Simulation summary

Task: estimate the PBE result for Ru$_{3}$Sc$_{2}$ZrP$_{3}$ (space group Amm2, No. 38).
Answer: density of states within about 0.4 eV of the Fermi energy 0.472 states/eV per atom